Simulation summary

We ran PBEsol on Cu2CeLaSi2 [P-3m1] and found that its mass per unit volume is 6.455 g cm⁻³, its avg. NN distance rNN is 2.629 Å, its lattice parameter a is 4.135 Å, its unit cell dimension c is 8.030 Å and its mean Ce-site bond distance (CN = 12) is 3.049 Å.
We ran r2SCAN+D3(BJ) on CuLiCl3 [Cmc2_1] and found that its mass per unit volume is 2.983 g cm⁻³, its avg. NN distance rNN is 2.280 Å, its lattice parameter a is 3.922 Å, its unit-cell parameter b is 17.07 Å, its unit cell dimension c is 5.883 Å and its mean Cu-site bond distance (CN = 4) is 2.263 Å.
We ran r2SCAN on Bi2Ti3TaP2 [P3m1] and found that its mass per unit volume is 8.818 g cm⁻³, its avg. NN distance rNN is 2.564 Å, its lattice parameter a is 3.691 Å, its unit cell dimension c is 12.84 Å and its mean Ta-site bond distance (CN = 3) is 2.466 Å.
When Sn3Cu7Pd2 [P3m1] is calculated with PBEsol, the mass per unit volume is 9.773 g cm⁻³, the avg. NN distance rNN is 2.612 Å, the lattice parameter a is 4.316 Å, the unit cell dimension c is 10.68 Å and the mean Pd-site bond distance (CN = 14) is 2.836 Å.
When Al3PtIrMo3 [P3] (P3-type order, 50% pairs of dissimilar atoms) is calculated with r2SCAN, the mass per unit volume is 10.45 g cm⁻³, the avg. NN distance rNN is 2.520 Å, the lattice parameter a is 6.928 Å and the unit cell dimension c is 8.674 Å.
We ran HSE06 on MgSnH6 [P312] and found that its mass per unit volume is 2.974 g cm⁻³, its avg. NN distance rNN is 1.860 Å, its lattice parameter a is 4.676 Å, its unit cell dimension c is 4.395 Å and its mean H-site bond distance (CN = 2) is 1.896 Å.
We ran r2SCAN+rVV10 on GaPdF6 [C2/m] and found that its mass per unit volume is 4.948 g cm⁻³, its avg. NN distance rNN is 1.911 Å, its lattice parameter a is 4.981 Å, its unit-cell parameter b is 8.132 Å, its unit cell dimension c is 4.993 Å and its lattice parameter β (conventional cell) is 105.7 degrees.
When Pb2PtLaSi [I4mm] is calculated with r2SCAN, the mass per unit volume is 10.41 g cm⁻³, the avg. NN distance rNN is 2.725 Å, the lattice parameter a is 4.787 Å, the unit cell dimension c is 10.80 Å and the mean Pb-site bond distance (CN = 4) is 2.862 Å.
We ran HSE06 on VCu3Se2Te2 [I-4m2] and found that its mass per unit volume is 5.531 g cm⁻³, its avg. NN distance rNN is 2.420 Å, its lattice parameter a is 8.223 Å and its unit cell dimension c is 11.63 Å.
We ran HSE06 on Mg3CdZn2Se6 [Cm] and found that its mass per unit volume is 4.262 g cm⁻³, its avg. NN distance rNN is 2.520 Å, its lattice parameter a is 15.40 Å, its unit-cell parameter b is 4.166 Å, its unit cell dimension c is 9.942 Å and its lattice parameter β (conventional cell) is 105.3 degrees.
We ran r2SCAN+rVV10 on Al3SbSeS2 [Cm] and found that its mass per unit volume is 3.758 g cm⁻³, its avg. NN distance rNN is 2.356 Å, its lattice parameter a is 6.524 Å, its unit-cell parameter b is 10.35 Å, its unit cell dimension c is 5.494 Å and its lattice parameter β (conventional cell) is 124.5 degrees.
We ran r2SCAN on WRhNi2 [I4/mmm] and found that its mass per unit volume is 13.42 g cm⁻³, its avg. NN distance rNN is 2.587 Å, its lattice parameter a is 3.658 Å, its unit cell dimension c is 7.472 Å and its mean Rh-site bond distance (CN = 12) is 2.605 Å.
As measured, CeGaO3 (Pm-3m) has a = 3.87 Å (cubic perovskite, 298 K). As measured, CeGaO3 (perovskite) has a density of 7.333 g/cm³ (from unit-cell volume). When CeGaO3 [Pm-3m] is calculated with PBEsol, the mass per unit volume is 7.533 g cm⁻³, the avg. NN distance rNN is 2.082 Å, the lattice parameter a is 3.845 Å and the mean Ce-site bond distance (CN = 12) is 2.719 Å.
When Pd6OsZn [P4/mmm] is calculated with r2SCAN, the mass per unit volume is 12.69 g cm⁻³, the avg. NN distance rNN is 2.724 Å, the lattice parameter a is 3.875 Å, the unit cell dimension c is 7.791 Å and the mean Os-site bond distance (CN = 12) is 2.726 Å.
When PbCuSiP3 [Cm] is calculated with r2SCAN, the mass per unit volume is 5.204 g cm⁻³, the avg. NN distance rNN is 2.317 Å, the lattice parameter a is 6.785 Å, the unit-cell parameter b is 11.59 Å, the unit cell dimension c is 6.807 Å and the lattice parameter β (conventional cell) is 110.9 degrees.
We ran r2SCAN on Sb3Te3O [P63/m] and found that its mass per unit volume is 5.905 g cm⁻³, its avg. NN distance rNN is 2.500 Å, its lattice parameter a is 8.844 Å, its unit cell dimension c is 6.344 Å and its mean Te-site bond distance (CN = 6) is 3.211 Å.